{"compound": "gaseous ZrF3", "system": "name: zirconium trifluoride", "method": "ωB97M-V//ωB97X-D3(BJ)", "Zr 5s weight in the excess-electron MO of the relaxed anion [%]": 51, "Zr 4d weight in the excess-electron MO of the relaxed anion [%]": 45, "root-mean-square (RMS) radius of the orbital occupied by the extra electron in the geometry-optimized anion [Å]": 2.1}
{"compound": "gaseous ZrHF", "system": "name: fluorohydridozirconium", "method": "ωB97M-V//ωB97X-D3(BJ)", "Zr 5s weight in the excess-electron MO of the relaxed anion [%]": 61, "Zr 4d weight in the excess-electron MO of the relaxed anion [%]": 23, "excess-electron orbital weight outside the occupied free-atom shells (relaxed anion) [%]": 13, "root-mean-square (RMS) radius of the orbital occupied by the extra electron in the geometry-optimized anion [Å]": 2.5}